{"compound": "orthorhombic beryllium chloride", "space_group": "Ibam, orthorhombic", "system": "in the unit cell of BeBr2", "method": "r2SCAN+D3(BJ)", "calculated direct band gap [eV]": 7.194}
{"compound": "Sb2AsPO8", "system": "sheet", "method": "HSE06@PBE", "calculated direct band gap [eV]": 5.048}
{"compound": "trigonal AlGaAsSb", "space_group": "P3m1, trigonal", "method": "DFT (r2SCAN)", "calculated direct band gap [eV]": 0.605}
{"compound": "hexagonal barium sulphide", "space_group": "P63/mmc, hexagonal", "system": "NiAs-type input structure", "method": "GW (G₀W₀@LDA)", "calculated direct band gap [eV]": 3.832, "experiment": "BaS (NaCl type, Fm-3m): smallest direct gap 3.94 eV (single crystal, 2 K, direct gap at X point)"}
{"compound": "trigonal silicon carbide", "space_group": "P3m1, trigonal", "method": "GFN1-xTB (tight binding)", "calculated direct band gap [eV]": 2.930, "experiment": "SiC (3C, F-43m): smallest direct gap 6.0 eV (298 K)"}
{"compound": "cubic cadmium selenide", "space_group": "F-43m, cubic", "system": "in the unit cell of CdS", "method": "GW (G₀W₀@PBE)", "calculated direct band gap [eV]": 1.606, "experiment": "unstrained CdSe (zincblende, F-43m): band gap 1.7 eV (300 K)"}
{"compound": "HfSiO4", "space_group": "F-43m", "method": "GW (G₀W₀@LDA)", "calculated direct band gap [eV]": 7.310}
{"compound": "wurtzite gallium(III) nitride", "space_group": "P63mc, hexagonal", "method": "DFT (PBE)", "calculated direct band gap [eV]": 1.711, "experiment": "band gap 3.5 eV (wurtzite, 300 K)"}